(Ca, Ti)-codoped w-AlN with Ca on 25% and Ti on 25% of cation sites, relaxed lattice parameters and positions (zero stress), one Al24Ca12Ti12N48 SQS, no configurational averaging | HSE06 | longitudinal sound speed along c at open circuit: 8.18 km/s
wurtzite GaN doped with 25% Sc on the cation sites, (0001) film, ε_xx = ε_yy = 0%, single SQS cell (Ga36Sc12N48) | PBEsol (remark: not checked against measurements) | longitudinal sound speed along c at open circuit: 7.16 km/s
wurtzite GaN doped with 41.7% Sc on the cation sites, relaxed lattice parameters and positions (zero stress), one Ga28Sc20N48 SQS, no configurational averaging | HSE06 (remark: not checked against measurements) | longitudinal sound speed along c at open circuit: 7.00 km/s
wurtzite GaN with Zn on 25% of the cation sites and Hf on 25% of the cation sites, stress-free, one quasi-random Ga24Zn12Hf12N48 cell | r2SCAN (remark: not checked against measurements) | longitudinal sound speed along c at open circuit: 5.78 km/s
(Ca, Zr)-codoped w-AlN with Ca on 8.33% and Zr on 8.33% of cation sites, (0001) film, ε_xx = ε_yy = +1%, single SQS cell (Al40Ca4Zr4N48) | r2SCAN (remark: not checked against measurements) | longitudinal sound speed along c at open circuit: 9.36 km/s
wurtzite-structure AlN with an overall cation-site Sc fraction of 16.7% and the dopants placed only in every other basal plane, supercell of Al40Sc8N48, σ_ij = 0 for all components | PBEsol | longitudinal sound speed along c at open circuit: 9.67 km/s
wurtzite BeO doped with 50% Zn on the cation sites, relaxed lattice parameters and positions (zero stress), one Be24Zn24O48 SQS, no configurational averaging | r2SCAN (remark: not checked against measurements) | longitudinal sound speed along c at open circuit: 8.01 km/s
wurtzite AlN doped with 4.17% Sb on the cation sites, relaxed lattice parameters and positions (zero stress), one Al46Sb2N48 SQS, no configurational averaging | PBEsol | longitudinal sound speed along c at open circuit: 10.02 km/s
cation-deficient wurtzite ZnO with 6.25% of cation sites vacant to compensate In on 12.5% of cation sites, relaxed lattice parameters and positions (zero stress), one Zn39In6O48 SQS, no configurational averaging | r2SCAN+rVV10 (remark: not checked against measurements) | longitudinal sound speed along c at open circuit: 5.45 km/s
(Li, In)-codoped w-ZnO with Li on 8.33% and In on 8.33% of cation sites, relaxed lattice parameters and positions (zero stress), one Zn40Li4In4O48 SQS, no configurational averaging | LDA (remark: not checked against measurements; the gap is narrow, which makes responses unsure) | longitudinal sound speed along c at open circuit: 5.80 km/s
(Ca, V)-codoped w-AlN with Ca on 8.33% and V on 4.17% of cation sites, relaxed lattice parameters and positions (zero stress), one Al42Ca4V2N48 SQS, no configurational averaging | PBEsol | longitudinal sound speed along c at open circuit: 9.73 km/s
wurtzite GaN doped with 33.3% La on the cation sites, (0001) film, ε_xx = ε_yy = -3%, single SQS cell (Ga32La16N48) | LDA (remark: not checked against measurements) | longitudinal sound speed along c at open circuit: 5.93 km/s
wurtzite Al0.67Sc0.33N with Be on 6.25% of the cation sites and compensating vacancies on 2.08% of the N sites, relaxed lattice parameters and positions (zero stress), one Al29Sc16Be3N47 SQS, no configurational averaging | r2SCAN | longitudinal sound speed along c at open circuit: 8.79 km/s
wurtzite AlN with Lu on 16.7% of the cation sites, (0001) film at +3% biaxial strain, one quasi-random Al40Lu8N48 cell | PBEsol (remark: not checked against measurements) | longitudinal sound speed along c at open circuit: 7.55 km/s
wurtzite Ga0.75Sc0.25N doped with 8.33% Y on the cation sites, relaxed lattice parameters and positions (zero stress), one Ga32Sc12Y4N48 SQS, no configurational averaging | r2SCAN (remark: not checked against measurements) | longitudinal sound speed along c at open circuit: 6.94 km/s
wurtzite GaN with Be on 2.08% of the cation sites and O on 2.08% of the anion sites, stress-free, one quasi-random Ga47BeN47O cell | r2SCAN (remark: not checked against measurements) | longitudinal sound speed along c at open circuit: 8.16 km/s